According to DFT-PBE, hexagonal Cl6LaY in P-6 (remark: doubtful: the cell and its end members may not have kept one structure) has an energy relative to the composition-weighted average of LaCl3 and YCl3 in their P63/m forms of 15.87 meV atom⁻¹.
At the SevenNet-l3i5+D3(BJ) (machine-learned potential) level, cubic CsF6NaRbSc in F-43m shows a volume of 16.9 A^3/atom.
At the DFT-PBEsol level, BaCdAsF in P4/nmm shows an enthalpy of formation of -1.89 eV/atom.
At the MACE-MPA-0 (machine-learned potential) level, the point defect Fe(Hf)[0] (13-fold site) in hexagonal FeGa2Hf6 in P-62m (27-atom cell, from the pure elements) shows an E_f of 1.39 eV.